Within DFT (PBEsol), Zr on Si's site paired with one Si vacancy in ZrSi [Cmcm] (remark: the same calculation in r2SCAN missed its lab check on diffusion in compounds) is found to have an effective formation energy at 300 °C and exact stoichiometry of 5.83 eV. Within DFT (PBEsol), substitutional Sc on the Al sublattice paired with a single Al vacancy in scandium trialuminide [Pm-3m, cubic] (remark: the same calculation in r2SCAN missed its lab check on diffusion in compounds) is found to have an effective formation energy at 300 °C and exact stoichiometry of 2.92 eV. the Ru adatom on Al-terminated CsCl-type RuAl(111) (ideal cut, lowest-energy termination) was studied in RPBE (remark: not checked against measurements; this ideal face wouldn't be stable in equilibrium; uses lower magnetic states in which it wasn't relaxed), where its effective formation energy E_f,eff at T = 300 °C, referenced to the stoichiometric bulk equals 0.24 eV. Within r2SCAN meta-GGA, a single Al vacancy at the Al-terminated I4/mmm-Al4Ca(101) surface (ideal cut, lowest-energy termination) (remark: not checked against measurements; this ideal face wouldn't be stable in equilibrium) is found to have an effective formation energy E_f,eff at T = 300 °C, referenced to the stoichiometric bulk of 0.45 eV.